Simulation summary

r2SCAN+rVV10 gives orthorhombic LiAu<sub>2</sub>Ga<sub>2</sub> (Pmmn, no. 59) a crystal density of 10.50 g/cm^3, a decomposition energy (negative if stable) of 28 meV atom⁻¹, a cohesive energy per atom of 3.40 eV/atom and a density of states at the Fermi level of 0.32 per eV per atom.

r2SCAN+rVV10 gives the (110) face of tetragonal Sn<sub>4</sub>S<sub>5</sub> (I4/m, no. 87) an IP of 4.98 eV.

r2SCAN, Reuss's bound at 300 K gives trigonal Pd<sub>5</sub>Al<sub>6</sub> (P-3m1, no. 164) a bulk modulus in the Reuss approximation at room temperature from the r2SCAN meta-GGA of 145.0 GPa.

r2SCAN gives orthorhombic Sc<sub>2</sub>Co<sub>2</sub>Al (Immm, no. 71) a crystal density of 4.93 g/cm^3, a decomposition energy (negative if stable) of 38 meV atom⁻¹, a cohesive energy per atom of 4.58 eV/atom and a density of states at the Fermi level of 0.57 per eV per atom.

r2SCAN gives monoclinic Ca<sub>2</sub>GaGeN (P2<sub>1</sub>/m, no. 11) a lattice thermal conductivity along the a axis at room temperature from the Boltzmann transport equation with r2SCAN of 3.96 W m-1 K-1, a lattice thermal conductivity along the b axis at room temperature (BTE, r2SCAN) of 4.53 W m-1 K-1, a c-axis lattice thermal conductivity at room temperature from the Boltzmann transport equation with r2SCAN of 2.18 W m-1 K-1, a Λ<sub>50</sub> at room temperature (phonon BTE, r2SCAN) of 42.3 nm, an isotope-pure κ<sub>ph</sub> at room temperature, averaged over directions (BTE, r2SCAN) of 3.67 W m-1 K-1 and a four-phonon (4ph) share of scattering among the phonons responsible for heat transport at room temperature from the Peierls–Boltzmann equation in r2SCAN of 5.0 %.

r2SCAN predicts that the (110) surface of VO(AsO4) (Cc) (remark: may be polar) has a surface energy of 0.76 J m⁻².

r2SCAN+rVV10 gives the (10-1) face of monoclinic SbS<sub>2</sub> (P2<sub>1</sub>, no. 4) a surface energy of 0.28 J m⁻².

r2SCAN predicts that tetragonal GdFe<sub>2</sub>Ge<sub>2</sub> (I4/mmm, no. 139) (remark: the magnetic order is undecided) has a max. atomic moment of 7.07 μ_B, a saturation magnetization of 1.71 T, a spin polarization ratio at the Fermi energy (absolute value) of 5 % and an energy gain of the FM state over the most stable alternative spin configuration of 3 meV per magnetic atom.

r2SCAN predicts that orthorhombic Er<sub>2</sub>CuS (Cmcm, no. 63) has a crystal density of 8.69 g/cm^3, a decomposition energy (negative if stable) of -16 meV atom⁻¹ and a density of states at the Fermi level of 0.45 per eV per atom.

Boltzmann equation in r2SCAN predicts that wurtz-stannite copper zinc silicon sulfide has an off-diagonal fraction κ<sub>OD</sub>/κ<sub>L</sub> at room temperature (BTE, r2SCAN) of 2.07 %, a κ<sub>L</sub> anisotropy (max/min) at room temperature from the r²SCAN phonon BTE of 1.30, a minimum over directions of the r2SCAN lattice thermal conductivity (LTC) at room temperature of 6.63 W m-1 K-1, a mean phonon Γ/ω at room temperature (r2SCAN BTE) of 2.32 % and a r2SCAN BTE lattice thermal conductivity at room temperature, averaged over x, y and z of 7.71 W m-1 K-1.

r2SCAN predicts that tetragonal Ho<sub>4</sub>PS<sub>3</sub> (I4/mmm, no. 139) has a formation enthalpy of -2.22 eV/atom.

HSE06 gives VSiO4 (I41/amd) (remark: with a line 91% as strong at 1112 cm⁻¹) a position of the strongest Raman peak (HSE06) of 462 cm-1.